First-principles data

Within HSE06 hybrid DFT, interstitial H in amorphous In-Ga-Zn-O with an In:Ga:Zn atomic ratio of 1:1:4 (mean of the values at the individual sites) (remark: a learned potential made the glass; not checked against measurements) is found to have a minimum one-hop energy barrier, proton to another O atom, q = +1 of 0.63 eV. Within transition-state theory with Eckart tunneling on PBE0-D3(BJ)//ωB97X-D3(BJ), the metathesis reaction Co(CH₂CHCH₂)(CO)₃ + Zn(C₂H₅)₂ → Co(C₂H₅)(CO)₃ + Zn(CH₂CHCH₂)(C₂H₅) in the gas phase (remark: not checked against measurements) is found to have a log10 of the bimolecular rate constant in cm³/(molecule·s) at 100 °C (high-pressure limit) of -23.8, a log10 of the bimolecular rate constant in cm³/(molecule·s) at 200 °C (high-pressure limit) of -22.2, a log10 of the bimolecular rate constant in cm³/(molecule·s) at 300 °C (high-pressure limit) of -21.1 and a log10 of the bimolecular rate constant in cm³/(molecule·s) at 400 °C (high-pressure limit) of -20.4.